## Rb₂Cu₂TiS₄ (rubidium copper titanium sulfide) (space group P4₂/mcm)
harmonic phonons in HSE06 (as a correction to r2SCAN's) results
per-axis RMS thermal displacement of Cu atoms at 298 K from HSE06: 0.128 Å
mean vibration frequency ⟨ω⟩ of copper atoms at the HSE06 level: 115 1/cm